Q: What does GGA-PBEsol give for Mn_Si at the coincidence interface of tetragonal WSi2(110) with 3C-SiC(111) terminated by Si (0.71 nm² of interface per solute atom, surface cell ratio 4:9, relative rotation 0.2°, residual SiC strain -1.7% / -2.5%) (remark: not checked against measurements; an idealized interface, with no sites tried inside the SiC)?
A: The lowest segregation energy, referenced to a substitutional site in bulk WSi2 (negative values favour segregation) is -1.29 eV.